Computed values

## Cs3RhClF5 (Cm)
r2SCAN+SOC results
remark: doubtful
effective mass of electrons: 4.20 m₀

## RbKPb2P2 (P3m1), keeping the RbKPb2As2 lattice
HSE results
effective mass of electrons: 0.34 m₀

## Li2CdSTe (P3m1), (0001) biaxial strain, ε = +4.5%
GGA-PBEsol results
effective mass of electrons: 0.14 m₀

## sodium selenate (Cmcm), uniaxial strain ε = +0.75% along [010]
DFT-LDA results
effective mass of electrons: 0.52 m₀

## Cd5SnS5Se (Cm), keeping the Cd5ZnS5Se lattice
GGA-PBEsol results
effective mass of electrons: 0.42 m₀

## SrSiCl6 (Fm-3m), keeping the BaSiCl6 lattice
HSE results
effective mass of electrons: 0.47 m₀

## germanium carbide (P3m1), 6 GPa
HISS results
effective mass of electrons: 0.46 m₀

## dreyerite (bismuth vanadate), (001) biaxial strain, ε = -1.2%
GGA-PBEsol results
effective mass of electrons: 1.12 m₀

## C16H22N2O4S (P1)
PBEsol+D3 results
effective mass of electrons: 2.20 m₀

## W2Mo2SeTe7 (P3m1), uniaxial strain ε = -1% along [1-100]
HSE results
effective mass of electrons: 0.66 m₀

## TlAlF6 (R-3)
WC results
effective mass of electrons: 0.67 m₀

## AlInTe3 (R3m)
r²SCAN results
effective mass of electrons: 0.29 m₀

## C6H16Ga2Cl4N2 (P-1)
rVV10 results
effective mass of electrons: 1.82 m₀

## monoclinic Y2O3 (C2/m), at 20 GPa
r²SCAN results
remark: doubtful
effective mass of electrons: 1.36 m₀

## SiCl4 (I-43m)
r2SCAN+rVV10 results
effective mass of electrons: 0.71 m₀

## ScBiGa2O6 (P-3)
GGA-PBEsol results
effective mass of electrons: 1.01 m₀

## C10H24Cu2N4O8 (P-1), at 1 GPa
rev-vdW-DF2+U results
remark: not the ground state; doubtful
effective mass of electrons: 4.79 m₀

## strontium orthovanadate (C2)
r²SCAN results
remark: doubtful
effective mass of electrons: 2.26 m₀

## Cd2SiGeO6 (R-3), R-3 chemical order, 100% hetero-pairs
GGA-PBEsol results
effective mass of electrons: 0.23 m₀

## C10H34N4Li2O22P4 (P-1)
rVV10 results
remark: doubtful: the cell isn't fully relaxed
effective mass of electrons: 6.38 m₀

## titanite-type CaGe2O5 (C2/c), strained +3.6% in shear between [100] and [010]
GGA-PBEsol results
effective mass of electrons: 0.34 m₀

## HfZrPdS6 (P1), -2% biaxial strain in the (010) plane
r2SCAN+D3(BJ) results
effective mass of electrons: 0.60 m₀

## Mg4Hg2S5Se (P3m1)
GGA-PBEsol results
effective mass of electrons: 0.10 m₀

## Ba3HfMn2O9 (P3m1)
rSCAN results
remark: doubtful
effective mass of electrons: 0.59 m₀

## ordered AlP0.5As0.5 (Pmn21)
OFR2 results
effective mass of electrons: 0.34 m₀

## KNaTl2Cl8 (I-4), uniaxial strain ε = -2% along [100]
GGA-PBEsol results
effective mass of electrons: 0.52 m₀

## LiCuPb2Cl6 (R3)
GGA-PBEsol results
effective mass of electrons: 1.16 m₀

## SnGe5SeTe5 (Cm), uniaxial strain ε = -3% along [001]
r²SCAN results
remark: doubtful: the gap is so narrow that the bands may be inverted
effective mass of electrons: 0.23 m₀

## SrTaNO2 (Pmc21)
GGA-PBEsol results
effective mass of electrons: 0.50 m₀

## ordered Sr0.5Ca0.5O2 (C2)
r²SCAN results
effective mass of electrons: 1.18 m₀

## C4H4I2ZnN2 (Imma), 6 GPa
HSE06+D3(BJ) results
effective mass of electrons: 0.87 m₀

## ScGa2BN4 (R3m), keeping the ScAl2BN4 lattice
GGA-PBEsol results
effective mass of electrons: 0.29 m₀